Calculated properties

- cubic Ir in No. 225, In substituting for Ir at the unstable stacking fault for 1/6[11-2] slip on (111): PBEsol on r2SCAN geometries (remark: not checked against measurements) segregation energy at the site closest to the fault plane (negative = bound) -0.322 eV
- Ti in P63/mmc, interstitial B at the I2 stacking fault on (0001): PBEsol on r2SCAN geometries (remark: not checked against measurements; the reference site may not be converged) segregation energy at the lowest-energy site in the fault (negative = bound) -0.426 eV
- InP in F-43m, Zr on In's site at the intrinsic stacking fault on (111), charge +1: r2SCAN (VASP) (remark: not checked against measurements; uncertain by about 0.005 eV from the potential step across the fault) dopant segregation energy at the site closest to the fault plane, taken from the side of the polar fault with the lower dopant energy, negative values meaning segregation is favored -0.069 eV
- hexagonal SiC in No. 186, Al occupying the C lattice site at a (4,4)-type quadruple Shockley fault lying in the (0001) plane, 4H polytype, Zhdanov symbol read towards the Si-terminated face, charge state q = -1: HSE06 on r2SCAN geometries (VASP) (remark: not checked against measurements; uncertain by about 0.01 eV from the potential step across the fault) energy change on moving the guest from a bulk cubic site on its lower-energy side of the polar fault to the site nearest the fault plane (negative if bound) 0.107 eV, energy change on moving the guest from a bulk cubic site on its lower-energy side of the polar fault to the lowest-energy site near the fault (negative if bound) 0.079 eV
- O substituting for one Ni atom at a depth of 1.4 Å in Al-terminated NiAl(100), oxygen relaxes away from the ideal site: RPBE on rescaled rev-vdW-DF2 geometries (remark: the same calculation in rev-vdW-DF2 missed its lab check on pure metals) segregation energy E<sub>seg</sub> with respect to the same type of site at a depth of 4.3 Å (negative if this site is favoured) -2.24 eV
- bromine replacing one silicon atom in the topmost atomic plane of the cobalt/silicon-terminated (100) surface of CoSi, bromine relaxes away from the ideal site: rev-vdW-DF2 (remark: this method missed its lab check on pure metals) segregation energy E<sub>seg</sub> with respect to the same type of site at a depth of 4.4 Å (negative if this site is favoured) -5.01 eV
- cubic GaP in No. 216, Si substituting for Ga at the (111) coherent twin boundary, rotation-type twin, total supercell charge +1: r2SCAN (VASP) (remark: not checked against measurements; uncertain by about 0.005 eV from the potential step across the fault) dopant segregation energy at the site closest to the fault plane, taken from the side of the polar fault with the lower dopant energy, negative values meaning segregation is favored 0.014 eV, dopant segregation energy at the most favorable site near the fault, taken from the side of the polar fault with the lower dopant energy, negative values meaning segregation is favored -0.013 eV
- Pt in Fm-3m, Sc on Pt's site at the top of the slip by 1/6[11-2] on (111): PBEsol on r2SCAN geometries (remark: not checked against measurements) segregation energy at the site closest to the fault plane (negative = bound) -0.076 eV, E<sub>seg</sub> at the most stable site near the fault, negative for binding -0.119 eV